tetragonal intermetallic CaCu₂Zn₂ (space group #139) | DFT-r2SCAN | n(Cu 3d) per atom summed over filled states: 9.8 | DOS-weighted average of E − EF over occupied Cu 3d states: -3.20 eV | n(Zn 3d) per atom summed over filled states: 10 | DOS-weighted average of E − EF over occupied Zn 3d states: -7.47 eV